Relaxed structures from a DFT study of an ordered monolayer of the thiol C6H5F9S (R-SH → RS* + ½ H2, R = 1H,1H,2H,2H-perfluorohexyl) on bare RuAl(110)

They can include metastable forms, forms that only their symmetry keeps from distorting, and reference structures, such as a clean host or a free molecule. Many lattices were held, and may come from another functional. Learned potentials proposed many of the starting structures, and made any amorphous part.

A slab (20 Al, 12 C, 18 F, 8 H, 20 Ru and 2 S atoms), relaxed in rev-vdW-DF2 with the first 20 atoms held:
80
Lattice="-8.9303 8.4196 0 -2.9768 -4.2098 0 0 0 36" pbc="T T F"
Ru -2.977 -2.105 1
Al -4.465 0 1
Al -1.488 0 1
Ru -8.93 2.105 1
Ru -5.954 2.105 1
Ru -2.977 2.105 1
Al -10.419 4.21 1
Al -7.442 4.21 1
Al -4.465 4.21 1
Ru -8.93 6.315 1
Al -4.465 -2.105 3.105
Al -1.488 -2.105 3.105
Ru -5.954 0 3.105
Ru -2.977 0 3.105
Ru 0 0 3.105
Al -7.442 2.105 3.105
Al -4.465 2.105 3.105
Ru -8.93 4.21 3.105
Ru -5.954 4.21 3.105
Al -7.442 6.315 3.105
Ru -2.983 -2.11 5.206
Al -4.465 0.004 5.168
Ru -8.928 2.1 5.209
Ru -5.957 2.117 5.208
Ru -2.974 2.108 5.218
Al -10.411 4.209 5.185
Al -7.447 4.222 5.188
Ru -8.925 6.332 5.202
Al -7.434 0.007 5.269
Al -1.499 -0.002 5.266
Al -10.434 6.262 7.25
Al -4.473 -2.116 7.298
Al -4.464 2.086 7.271
Al -7.428 2.154 7.291
Ru -8.931 4.212 7.289
Al -7.435 6.309 7.343
Ru -5.942 4.209 7.437
Ru -8.939 8.382 7.436
Ru -5.905 -0.021 7.458
Ru -3.029 -0.04 7.455
S -1.5 0.025 9.225
S -7.438 0.083 9.223
H -4.601 1.916 9.831
H -10.43 6.046 9.755
H -8.132 7.066 10.304
C -1.371 -1.448 10.35
C -4.529 2.863 10.399
H -5.362 -1.497 10.702
H -5.462 3.008 10.966
C -8.946 7.005 11.048
H -2.206 -1.365 11.061
F -8.675 4.634 11.066
C -3.298 2.882 11.299
H -8.867 7.885 11.706
H -6.174 -0.354 11.805
F -3.47 0.547 11.783
F -6.365 5.885 11.802
C -8.726 5.756 11.879
C -3.387 1.807 12.364
F -4.009 -2.57 12.552
C -7.402 5.816 12.702
F -9.776 5.561 12.755
F -7.068 3.472 12.973
F -4.531 1.955 13.12
C -2.16 1.81 13.326
F -7.418 6.973 13.437
F -7.688 0.621 13.669
C -7.118 4.64 13.685
F -5.074 -1.166 13.915
F -2.046 -0.506 13.862
C -2.132 0.729 14.45
C -5.783 4.752 14.496
F -8.125 4.558 14.6
F -2.732 -3.394 14.822
F -3.284 0.798 15.176
F -8.767 1.627 15.297
F -5.653 3.648 15.264
C -0.944 0.837 15.463
F -4.008 -2.24 16.192
F -1.004 -0.223 16.301

A slab (20 Al, 12 C, 18 F, 8 H, 20 Ru and 2 S atoms), relaxed in rev-vdW-DF2 with the first 20 atoms held:
80
Lattice="-8.9303 8.4196 0 -2.9768 -4.2098 0 0 0 36" pbc="T T F"
Ru -2.977 -2.105 1
Al -4.465 0 1
Al -1.488 0 1
Ru -8.93 2.105 1
Ru -5.954 2.105 1
Ru -2.977 2.105 1
Al -10.419 4.21 1
Al -7.442 4.21 1
Al -4.465 4.21 1
Ru -8.93 6.315 1
Al -4.465 -2.105 3.105
Al -1.488 -2.105 3.105
Ru -5.954 0 3.105
Ru -2.977 0 3.105
Ru 0 0 3.105
Al -7.442 2.105 3.105
Al -4.465 2.105 3.105
Ru -8.93 4.21 3.105
Ru -5.954 4.21 3.105
Al -7.442 6.315 3.105
Ru -2.983 -2.113 5.208
Al -7.439 -0.001 5.183
Al -4.462 0.001 5.211
Al -1.492 0 5.187
Ru -8.927 2.116 5.209
Ru -5.949 2.111 5.204
Ru -2.974 2.106 5.215
Al -10.42 4.217 5.249
Al -7.44 4.205 5.25
Ru -8.933 6.304 5.21
Al -7.438 6.316 7.216
Al -1.468 -2.055 7.284
Ru -5.996 -0.027 7.294
Ru -2.933 0.028 7.301
Al -7.462 2.055 7.28
Al -4.436 -2.065 7.374
Al -4.488 2.064 7.354
Ru -11.875 4.235 7.415
Ru -5.978 4.177 7.409
Ru -8.931 4.222 7.688
S -7.218 4.332 9.347
S -10.637 4.034 9.352
H -1.7 -2.003 9.923
H -7.77 2.018 9.951
H -5.374 1.761 10.109
C -7.233 2.844 10.449
C -10.806 5.49 10.5
H -2.932 -2.943 10.814
C -5.822 2.434 10.862
H -5.157 3.306 10.968
H -7.823 3.15 11.323
H -8.81 5.369 11.367
C -9.858 5.46 11.694
F -4.414 -0.112 11.794
F -6.867 0.767 12.21
C -5.864 1.725 12.2
F -9.86 3.109 12.216
H -9.941 6.427 12.221
F -3.49 1.843 12.282
C -4.537 1.01 12.581
C -10.157 4.371 12.711
F -11.5 4.346 13.026
F -6.156 2.626 13.205
F -2.207 -0.233 13.73
F -8.037 4.788 13.673
F -3.824 -1.716 13.928
C -9.346 4.577 14.029
C -4.422 0.602 14.089
C -3.373 -0.52 14.364
F -5.628 0.152 14.541
F -8.779 2.319 14.552
F -9.825 5.714 14.624
F -4.059 1.699 14.81
C -9.377 3.426 15.079
F -10.68 3.136 15.374
F -3.134 -0.606 15.688
F -7.354 4.042 16.227
C -8.654 3.735 16.432
F -9.248 4.758 17.085
F -8.722 2.63 17.21

A slab (20 Al, 12 C, 18 F, 8 H, 20 Ru and 2 S atoms), relaxed in rev-vdW-DF2 with the first 20 atoms held:
80
Lattice="2.9768 8.4196 0 -5.9535 4.2098 0 0 0 36" pbc="T T F"
Ru -2.977 2.105 1
Ru 0 2.105 1
Al -4.465 4.21 1
Al -1.488 4.21 1
Al 1.488 4.21 1
Ru -2.977 6.315 1
Ru 0 6.315 1
Al -1.488 8.42 1
Al 1.488 8.42 1
Ru -2.977 10.524 1
Ru 0 0 3.105
Al -1.488 2.105 3.105
Ru -2.977 4.21 3.105
Ru 0 4.21 3.105
Al -4.465 6.315 3.105
Al -1.488 6.315 3.105
Al 1.488 6.315 3.105
Ru -2.977 8.42 3.105
Ru 0 8.42 3.105
Al -1.488 10.524 3.105
Ru -2.973 2.13 5.212
Ru 0.001 2.103 5.194
Al -4.465 4.208 5.249
Al -1.49 4.212 5.247
Ru -2.982 6.29 5.215
Ru -0.005 6.298 5.213
Al -4.448 8.429 5.182
Al -1.488 8.42 5.201
Al 1.473 8.409 5.185
Ru -2.973 10.54 5.212
Al -1.48 2.028 7.257
Al -4.477 6.405 7.269
Al -1.514 6.375 7.294
Ru -3.004 8.446 7.301
Ru 0.029 8.404 7.301
Al -1.462 10.474 7.29
Ru -0.031 4.232 7.385
Al 1.485 6.316 7.368
Ru -2.946 12.6 7.395
Ru -2.975 4.216 7.674
S -4.671 4.713 9.238
S -1.285 3.81 9.261
H -0.82 6.014 10.182
H -1.702 10.139 10.154
C -1.065 5.04 10.634
H -3.186 2.428 10.828
C -4.878 3.793 10.835
C -1.305 10.818 10.932
H 0.973 4.346 10.975
H -2.992 12.208 10.989
H -2.025 5.123 11.168
F -0.36 2.239 11.636
H -4.429 4.461 11.584
C 0.068 4.591 11.558
F -1.416 7.886 11.991
H 0.326 5.421 12.231
F 0.418 9.081 12.312
F -3.025 9.925 12.31
C -1.673 10.236 12.285
C -0.289 3.384 12.41
C -0.891 8.948 12.69
F -1.536 3.543 12.991
F -4.056 6.864 12.954
F -1.466 11.164 13.287
C 0.733 3.085 13.551
F -0.24 0.935 13.977
F -1.195 6.247 14.137
F 0.861 7.04 14.136
F 1 4.245 14.222
C -0.921 8.632 14.223
C 0.287 2.026 14.61
C -0.39 7.222 14.621
F -2.206 8.73 14.673
F -3.649 4.953 14.871
F -0.146 9.541 14.879
F -0.671 2.588 15.401
C -4.533 5.711 15.551
F -0.357 7.12 15.965
F -3.875 6.74 16.133
F -5.096 4.952 16.518

A slab (12 Al, 6 C, 9 F, 4 H, 12 Ru and 1 S atoms), relaxed in rev-vdW-DF2 with the first 12 atoms held:
44
Lattice="-5.9535 4.2098 0 -2.9768 -4.2098 0 0 0 36" pbc="T T F"
Ru -2.977 -2.105 1
Al -7.442 0 1
Al -4.465 0 1
Al -1.488 0 1
Ru -5.954 2.105 1
Ru -2.977 2.105 1
Al -4.465 -2.105 3.105
Al -1.488 -2.105 3.105
Ru -5.954 0 3.105
Ru -2.977 0 3.105
Ru 0 0 3.105
Al -4.465 2.105 3.105
Ru -5.948 -2.093 5.208
Ru -2.978 -2.113 5.216
Al -4.461 -0.002 5.186
Al -1.491 0.006 5.189
Ru -5.958 2.104 5.201
Al -7.445 0.001 5.268
Al -1.483 -2.077 7.298
Ru -2.972 0 7.288
Al -4.479 2.044 7.255
Al -4.458 -2.111 7.357
Ru -5.962 -0.039 7.446
Ru -5.956 4.183 7.449
S -7.446 -0.035 9.249
H -4.653 1.777 9.741
H -5.244 -1.629 10.277
C -4.433 2.677 10.348
C -6.053 -1.642 11.031
F -3.068 0.18 10.973
H -5.254 2.818 11.066
F -3.576 -2.962 11.613
H -5.883 -0.797 11.717
C -2.955 1.275 11.815
C -4.567 -3.045 12.56
F -1.345 -1.21 12.574
F -3.973 1.164 12.746
F -7.851 -0.016 13.332
F -4.462 -1.964 13.398
C -1.332 -0.12 13.406
C -5.925 4.055 14.18
F -2.318 -0.26 14.336
F -5.817 2.858 14.799
F -2.885 -3.389 15.108

A slab (12 Al, 6 C, 9 F, 4 H, 12 Ru and 1 S atoms), relaxed in rev-vdW-DF2 with the first 12 atoms held:
44
Lattice="-5.9535 4.2098 0 -2.9768 -4.2098 0 0 0 36" pbc="T T F"
Ru -2.977 -2.105 1
Al -7.442 0 1
Al -4.465 0 1
Al -1.488 0 1
Ru -5.954 2.105 1
Ru -2.977 2.105 1
Al -4.465 -2.105 3.105
Al -1.488 -2.105 3.105
Ru -5.954 0 3.105
Ru -2.977 0 3.105
Ru 0 0 3.105
Al -4.465 2.105 3.105
Ru -5.955 -2.101 5.211
Ru -2.981 -2.119 5.207
Al -4.465 -0.01 5.19
Al -1.491 0.001 5.189
Ru -5.946 2.105 5.2
Al -7.439 -0.001 5.27
Al -4.485 -2.099 7.346
Al -1.466 -2.043 7.25
Ru -2.986 -0.004 7.292
Al -4.469 2.084 7.295
Ru -5.952 0.025 7.449
Ru -2.974 -4.157 7.451
S -7.443 0.058 9.238
H -2.655 -1.178 9.748
H -6.379 2.051 10.121
C -7.256 1.471 10.447
C -2.528 -1.849 10.623
H -3.452 -2.439 10.732
F -3.196 1.037 10.978
H -7.008 0.959 11.389
F -4.665 -0.395 11.83
C -2.357 -0.992 11.863
F -1.115 -0.37 11.854
C -3.415 0.145 12.001
F -4.397 2.927 12.431
F -2.405 -1.776 12.994
C -3.399 0.931 13.353
F -5.705 1.546 13.536
F -2.167 1.493 13.518
C -4.461 2.071 13.478
F -3.639 0.073 14.386
F -4.228 2.763 14.613

A slab (12 Al, 6 C, 9 F, 4 H, 12 Ru and 1 S atoms), relaxed in rev-vdW-DF2 with the first 12 atoms held:
44
Lattice="-5.9535 4.2098 0 -2.9768 -4.2098 0 0 0 36" pbc="T T F"
Ru -2.977 -2.105 1
Al -7.442 0 1
Al -4.465 0 1
Al -1.488 0 1
Ru -5.954 2.105 1
Ru -2.977 2.105 1
Al -4.465 -2.105 3.105
Al -1.488 -2.105 3.105
Ru -5.954 0 3.105
Ru -2.977 0 3.105
Ru 0 0 3.105
Al -4.465 2.105 3.105
Ru -2.982 -2.103 5.204
Al -7.441 -0.001 5.191
Al -4.466 0.009 5.186
Ru -5.951 2.118 5.209
Ru -2.975 2.1 5.21
Al -1.491 0.001 5.272
Al -4.46 -2.08 7.299
Ru -5.936 0.006 7.286
Al -7.461 2.04 7.264
Al -4.446 2.113 7.337
Ru -2.986 -0.02 7.451
Ru -5.966 4.167 7.452
S -1.498 0.002 9.252
H -2.248 -2.207 9.942
H -5.512 2.172 9.868
C -1.583 -1.466 10.414
C -6.192 2.105 10.737
H -6.336 1.035 10.949
F -6.265 -1.527 11.096
H -2.09 -1.078 11.311
F -8.383 -0.114 11.803
C -5.503 2.717 11.933
F -4.079 0.803 11.974
C -4.051 2.168 12.119
F -4.081 -1.936 12.594
F -6.226 2.484 13.082
C -6.323 -1.722 13.474
C -4.877 -2.299 13.627
F -6.254 -0.365 13.615
F -1.938 0.561 13.69
F -4.076 1.969 14.503
F -4.339 -1.825 14.771

A slab (28 Al, 12 C, 18 F, 8 H, 28 Ru and 2 S atoms), relaxed in rev-vdW-DF2 with the first 28 atoms held:
96
Lattice="8.9303 8.4196 0 -5.9535 4.2098 0 0 0 36" pbc="T T F"
Ru -2.977 2.105 1
Ru 0 2.105 1
Al -4.465 4.21 1
Al -1.488 4.21 1
Al 1.488 4.21 1
Al 4.465 4.21 1
Ru -2.977 6.315 1
Ru 0 6.315 1
Ru 2.977 6.315 1
Ru 5.954 6.315 1
Al 1.488 8.42 1
Al 4.465 8.42 1
Al 7.442 8.42 1
Ru 2.977 10.524 1
Ru 0 0 3.105
Al -1.488 2.105 3.105
Al 1.488 2.105 3.105
Ru -2.977 4.21 3.105
Ru 0 4.21 3.105
Ru 2.977 4.21 3.105
Al -1.488 6.315 3.105
Al 1.488 6.315 3.105
Al 4.465 6.315 3.105
Ru 0 8.42 3.105
Ru 2.977 8.42 3.105
Ru 5.954 8.42 3.105
Al 1.488 10.524 3.105
Al 4.465 10.524 3.105
Ru 0.008 2.09 5.2
Al -4.462 4.204 5.19
Al -1.488 4.205 5.206
Al 1.487 4.204 5.197
Ru -2.978 6.321 5.207
Ru 0.003 6.317 5.21
Ru 2.972 6.294 5.201
Ru 5.959 6.313 5.199
Al 1.491 8.41 5.196
Al 4.461 8.42 5.192
Ru 2.973 10.535 5.207
Ru 5.95 10.511 5.204
Al -1.486 8.412 5.276
Al 7.44 8.421 5.274
Al 4.474 6.365 7.238
Al 1.501 2.131 7.334
Al -1.477 2.176 7.254
Ru -3.035 4.206 7.302
Ru 0.045 4.219 7.304
Al -1.497 6.257 7.288
Ru 2.977 8.418 7.287
Al 1.481 10.488 7.288
Al 4.439 10.518 7.329
Al 1.49 6.338 7.35
Ru -0.006 8.43 7.449
Ru 0.001 0.033 7.453
Ru 2.979 4.25 7.466
Ru 5.956 8.466 7.452
S 7.439 8.294 9.24
S 4.474 4.274 9.257
H -2.677 2.624 9.722
H 4.95 6.634 9.695
H -0.336 1.728 10.263
C 4.591 5.794 10.32
H 2.447 6.172 10.274
F -3.269 4.912 10.421
C -1.258 1.199 10.543
F 3.566 8.503 10.645
C -2.432 2.156 10.696
H 5.38 5.56 11.048
C 3.277 6.154 11.003
H 5.594 10.059 11.054
F -0.88 3.858 11.322
F 1.845 3.049 11.418
H 7.851 9.046 11.466
C 3.385 7.533 11.625
C -2.087 3.272 11.665
C -3.141 4.417 11.698
F 1.014 7.689 11.706
H 3.021 5.434 11.795
F 1.742 10.212 11.79
F -4.349 3.878 12.067
F -1.664 6.22 12.247
F 4.489 7.608 12.456
C 2.137 7.952 12.453
C -2.83 5.626 12.64
C 2.034 2.536 12.657
F -1.952 2.78 12.948
C 2.085 9.456 12.88
F 0.86 2.067 13.126
F 3.312 9.862 13.316
F 2.454 3.538 13.469
F 2.09 7.17 13.578
F -0.162 9.268 13.708
F -2.693 5.182 13.923
C 1.056 9.781 14.012
F 6.898 6.914 14.129
F 1.46 9.279 15.196

A slab (28 Al, 12 C, 18 F, 8 H, 28 Ru and 2 S atoms), relaxed in rev-vdW-DF2 with the first 28 atoms held:
96
Lattice="8.9303 8.4196 0 -5.9535 4.2098 0 0 0 36" pbc="T T F"
Ru -2.977 2.105 1
Ru 0 2.105 1
Al -4.465 4.21 1
Al -1.488 4.21 1
Al 1.488 4.21 1
Al 4.465 4.21 1
Ru -2.977 6.315 1
Ru 0 6.315 1
Ru 2.977 6.315 1
Ru 5.954 6.315 1
Al 1.488 8.42 1
Al 4.465 8.42 1
Al 7.442 8.42 1
Ru 2.977 10.524 1
Ru 0 0 3.105
Al -1.488 2.105 3.105
Al 1.488 2.105 3.105
Ru -2.977 4.21 3.105
Ru 0 4.21 3.105
Ru 2.977 4.21 3.105
Al -1.488 6.315 3.105
Al 1.488 6.315 3.105
Al 4.465 6.315 3.105
Ru 0 8.42 3.105
Ru 2.977 8.42 3.105
Ru 5.954 8.42 3.105
Al 1.488 10.524 3.105
Al 4.465 10.524 3.105
Ru 0.009 2.089 5.202
Al -4.461 4.203 5.19
Al -1.488 4.206 5.203
Al 1.487 4.204 5.193
Ru -2.979 6.32 5.208
Ru 0.004 6.318 5.21
Ru 2.972 6.295 5.201
Ru 5.958 6.314 5.199
Al 1.492 8.411 5.197
Al 4.46 8.42 5.193
Ru 2.974 10.536 5.207
Ru 5.95 10.511 5.206
Al -1.486 8.411 5.276
Al 7.441 8.421 5.275
Al 4.472 6.366 7.24
Al 1.499 2.127 7.342
Al -1.475 2.176 7.256
Ru -3.033 4.203 7.3
Ru 0.047 4.22 7.298
Al -1.496 6.257 7.285
Al 1.491 6.338 7.35
Ru 2.976 8.419 7.291
Al 1.482 10.489 7.288
Al 4.439 10.516 7.334
Ru -0.006 8.432 7.449
Ru 0.003 0.032 7.454
Ru 2.977 4.244 7.463
Ru 5.958 8.465 7.452
S 7.439 8.342 9.244
S 4.468 4.267 9.253
H -2.701 2.692 9.728
H 4.912 6.632 9.687
H -0.357 1.816 10.23
H 2.41 6.137 10.242
C 4.558 5.79 10.312
C -1.264 1.271 10.527
F -3.287 4.97 10.461
F 3.491 8.485 10.618
C -2.45 2.211 10.694
H 5.341 5.569 11.05
C 3.232 6.135 10.98
H 5.581 10.099 11.045
F -0.902 3.901 11.36
F 1.811 3.081 11.497
H 7.871 9.131 11.453
C 3.315 7.516 11.598
F 0.945 7.666 11.642
C -2.112 3.311 11.685
C -3.163 4.458 11.732
H 2.977 5.413 11.77
F 1.665 10.188 11.791
F -4.372 3.915 12.09
F -1.689 6.258 12.3
F 4.408 7.607 12.441
C 2.053 7.916 12.413
C 2.011 2.559 12.731
C -2.85 5.653 12.691
C 1.987 9.411 12.872
F -1.987 2.795 12.959
F 0.842 2.082 13.205
F 3.201 9.813 13.345
F 2.437 3.554 13.547
F 1.989 7.111 13.521
F -0.278 9.195 13.645
F -2.703 5.19 13.966
C 0.932 9.706 13.988
F 6.765 6.835 14.133
F 1.311 9.178 15.168

A slab (28 Al, 12 C, 18 F, 8 H, 28 Ru and 2 S atoms), relaxed in rev-vdW-DF2 with the first 28 atoms held:
96
Lattice="-8.9303 4.2098 0 -2.9768 -8.4196 0 0 0 36" pbc="T T F"
Ru -5.954 -6.315 1
Ru -2.977 -6.315 1
Al -10.419 -4.21 1
Al -7.442 -4.21 1
Al -4.465 -4.21 1
Al -1.488 -4.21 1
Ru -8.93 -2.105 1
Ru -5.954 -2.105 1
Ru -2.977 -2.105 1
Al -7.442 0 1
Al -4.465 0 1
Al -1.488 0 1
Ru -8.93 2.105 1
Ru -5.954 2.105 1
Al -4.465 -6.315 3.105
Ru -8.93 -4.21 3.105
Ru -5.954 -4.21 3.105
Ru -2.977 -4.21 3.105
Al -10.419 -2.105 3.105
Al -7.442 -2.105 3.105
Al -4.465 -2.105 3.105
Al -1.488 -2.105 3.105
Ru -8.93 0 3.105
Ru -5.954 0 3.105
Ru -2.977 0 3.105
Ru 0 0 3.105
Al -7.442 2.105 3.105
Al -4.465 2.105 3.105
Ru -5.953 -6.308 5.205
Ru -2.974 -6.327 5.212
Al -10.417 -4.207 5.174
Al -4.459 -4.204 5.187
Al -1.49 -4.212 5.207
Ru -8.934 -2.111 5.209
Ru -5.95 -2.11 5.203
Ru -2.983 -2.09 5.196
Al -7.442 0.009 5.21
Al -4.466 0.003 5.19
Ru -8.924 2.119 5.203
Ru -5.958 2.123 5.212
Al -7.447 -4.206 5.272
Al -1.488 0.005 5.271
Al -1.495 -2.153 7.234
Al -4.47 -6.305 7.282
Ru -3.022 -4.212 7.298
Al -10.438 -2.081 7.35
Al -7.44 -2.058 7.263
Al -4.459 -2.113 7.349
Ru -8.939 -0.011 7.322
Ru -5.906 -0.011 7.298
Al -7.427 2.047 7.339
Al -4.457 2.077 7.275
Ru -5.966 -4.221 7.438
Ru -8.995 -4.23 7.466
Ru -2.965 -0.023 7.453
Ru -8.865 4.163 7.455
S -7.464 -4.049 9.202
S -1.451 -0.09 9.216
H -1.829 -2.463 9.719
H -4.467 2.058 10.039
H -8.234 2.439 10.041
H -5.128 -5.419 10.247
C -1.448 -1.609 10.309
F -9.203 -0.008 10.434
C -7.272 -5.371 10.494
F -6.588 0.626 10.757
C -8.979 2.33 10.852
C -5.86 -5.234 11.054
H -2.173 -1.387 11.107
H -8.047 -5.172 11.251
H -5.684 -4.212 11.425
C -8.853 0.923 11.402
F -3.313 -6.479 11.52
F -5.086 -1.446 11.59
H -8.709 3.043 11.644
F -7.789 -1.784 11.849
F -2.923 0.93 11.821
C -7.402 0.585 11.866
C -5.579 -6.195 12.188
F -9.703 0.723 12.471
C -4.077 -6.165 12.619
C -7.191 -0.791 12.576
F -6.99 1.569 12.729
C -5.698 -1.211 12.777
F -3.78 -4.879 12.99
F -10.414 -3.603 12.986
F -6.344 -5.896 13.299
F -5.015 -0.261 13.446
F -5.667 -2.359 13.496
F -1.099 0.029 13.516
C -3.65 -7.114 13.781
F -7.763 -0.741 13.813
C -11.037 -2.991 14.025
F -10.501 -1.765 14.191
F -4.228 -6.692 14.939
F -10.814 -3.722 15.139
